DFT results

| Compound | Symmetry | Theory | States at Fermi level with spin-orbit coupling [per eV per atom] |
|---|---|---|---|
| HSr9Tl4 | I4/m | r²SCAN | 0.90 |
| Al2Pd7Sn | I4/mmm | r²SCAN | 0.26 |
| Au3Ca4In | Pmm2 | r²SCAN | 0.57 |
| GaSb3Te4Y8 | R-3m | r²SCAN+rVV10 | 0.26 |
| Ti3SnC | Cmcm | r²SCAN | 0.54 |
| Sb10Sr11 | I4/mmm | r²SCAN+rVV10 | 0.30 |
| Ag3Au3Mg2 | Immm | r²SCAN | 0.28 |
| BaMg2PtZn | I4mm | r²SCAN | 0.52 |